Simulation summary

According to LDA, Fe3Ge [#221] (+2% uniaxial deformation along [001]) has a computed band gap of 0.00 eV.
According to WC, zinc-blende TaC has a formation enthalpy of -0.08 eV per atom. Measurements on TaC (Fm-3m) find a formation enthalpy of -144 kJ/mol.
According to GGA-PBEsol, Pb2Cr3As2O2 [#119] ((001) biaxial strain, ε = -3%) has an electronic DOS in a window of about ±0.2 eV centered on the Fermi energy of 0.570 states/eV per atom, a near-E_F spin polarization of 31.61 %, a largest local spin magnetic moment μ_spin of 2.626 μ_B, a strain energy E_s of 2.699 meV atom⁻¹ and a mean in-plane normal stress in the tension-positive convention of -0.275 GPa.
At the GGA-PBEsol level, YAP (YAlO3) (biaxially strained by +1% in the (001) plane, cell otherwise fixed) (remark: doubtful) shows a conduction-band effective mass of 1.54 m_e.